First-principles data

* cubic Cr$_{2}$Ta (Fd$\bar{3}$m, No. 227), Ir replacing Cr ($\mathrm{Ir_{Cr}}$), 1 in 16: HSEsol density of electronic states g(E) within roughly 0.4 eV on either side of the Fermi level 0.716 states/eV per atom
* rhombohedral Ru$_{2}$Te$_{3}$ (R$\bar{3}$, No. 148): PBEsol+SOC density of electronic states g(E) within roughly 0.4 eV on either side of the Fermi level 0.716 states/eV per atom
* tetragonal Al$_{4}$Ni$_{2}$PtCo (I4/mmm, No. 139), neutral Co-on-Pt antisite defect ($\mathrm{Co_{Pt}}$), 32-atom cell: SCAN+rVV10 density of electronic states g(E) within roughly 0.4 eV on either side of the Fermi level 0.323 states/eV per atom, spin polarization near E$_{F}$ -1.50 %, total spin magnetic moment of the cell 7.505 Bohr magnetons, highest spin moment of any atom 1.400 Bohr magnetons
* In2TeSe (R-3m), P substituting for Se, 14.3% P: r2SCAN meta-GGA density of electronic states g(E) within roughly 0.4 eV on either side of the Fermi level 0.425 states/eV per atom
* monoclinic In$_{6}$AgAuNi$_{4}$ (P2/m, No. 10), neutral Ag-on-Ni antisite defect ($\mathrm{Ag_{Ni}}$) (site 3 of 4), 36-atom cell: HISS density of electronic states g(E) within roughly 0.4 eV on either side of the Fermi level 0.309 states/eV per atom
* tetragonal Al$_{5}$ZnS$_{8}$ (I$\bar{4}$m2, No. 119), neutral vacant Al site ($\mathrm{Va_{Al}}$) (4-fold site), 28-atom cell: vdW-DF2 density of electronic states g(E) within roughly 0.4 eV on either side of the Fermi level 0.212 states/eV per atom
* Pd3Bi2MnO8 (P-1), Sn substituting for Bi, 1 in 4: HSE06 hybrid DFT density of electronic states g(E) within roughly 0.4 eV on either side of the Fermi level 0.087 states/eV per atom, spin polarization near E$_{F}$ 45.47 %, total spin magnetic moment of the cell 5 Bohr magnetons, highest spin moment of any atom 2.807 Bohr magnetons
* rhombohedral Bi$_{2}$IrLiO$_{6}$ (R3, No. 146), Pb replacing Bi ($\mathrm{Pb_{Bi}}$) (site 1 of 2), 1 in 8: SG4 density of electronic states g(E) within roughly 0.4 eV on either side of the Fermi level 0.451 states/eV per atom